tetragonal Ag4SnSe5(001) surface [I4/m, no. 87], film thickness 5.5 Å by BEEF-vdW (remark: doubtful: it includes the strain energy of another functional's geometry) => specific surface energy 0.26 J/m2